First-principles data

## the reaction IrO(hfac)* → Ir(hfac)* + O* on Ir(211), hfac: hexafluoroacetylacetonate
rev-vdW-DF2 results
remark: this method missed its lab check
reaction barrier measured from the adsorbed reactant: 0.67 eV

## the reaction CH3CHCHCCH* → CH3CCHCCH* + H* on Mo(321)
rev-vdW-DF2 results
remark: this method missed its lab check
reaction barrier measured from the adsorbed reactant: 0.41 eV
apparent activation energy relative to the gas-phase reactant: -4.21 eV

## surface dissociation step N2(ad) → 2 N(ad) on ruthenium(0001) with a pre-existing oxygen coverage of 11.8 atoms per nm², lateral cell area: 1.02 nm²
optB88-vdW//rev-vdW-DF2 results
remark: the same calculation in rev-vdW-DF2 missed its lab check on clean surfaces' barriers
reaction barrier measured from the adsorbed reactant: 3.22 eV
Ea of the reverse step, with the products adsorbed apart as the reference: 2.39 eV
apparent activation energy relative to the gas-phase reactant: 2.94 eV
ΔΔE_TS (covered − clean, each vs. gas phase): 2.12 eV

## CHCHCHCHCH(ads) → CHCHCHCCH(ads) + H(ads) on hexagonal MoSi2(10-11) (Si termination)
optB88-vdW//rev-vdW-DF2 results
remark: the same calculation in rev-vdW-DF2 missed its lab check
reaction barrier measured from the adsorbed reactant: 1.07 eV

## the reaction SiI2* → SiI* + I* on Si-terminated C54-TiSi2(111)
RPBE//rev-vdW-DF2 results
reaction barrier measured from the adsorbed reactant: 0.35 eV
apparent activation energy relative to the gas-phase reactant: -1.00 eV

## elementary step HCOOH* → HCOO* + H* on CO-covered Rh(111) with 9.9 preadsorbed CO per nm², lateral cell area: 1.01 nm²
rev-vdW-DF2 results
remark: this method missed its lab check on clean surfaces' barriers; the barrier may be too high, as the path starts above the reactants' lowest state
reaction barrier measured from the adsorbed reactant: 0.97 eV
Ea of the reverse step, with the products adsorbed apart as the reference: 0.63 eV

## CH3CH(CH3)N* → CH3C(CH3)N* + H* on Ni/Si-terminated NiSi(111)
optB88-vdW//rev-vdW-DF2 results
remark: the same calculation in rev-vdW-DF2 missed its lab check
reaction barrier measured from the adsorbed reactant: 0.55 eV

## splitting of surface-bound C2H4 into 2 surface-bound CH2 fragments on silicon-terminated NiSi2(111)
rev-vdW-DF2 results
remark: this method missed its lab check; the barrier may be too low, as DFT didn't follow the whole path
reaction barrier measured from the adsorbed reactant: 1.66 eV
apparent activation energy relative to the gas-phase reactant: 0.53 eV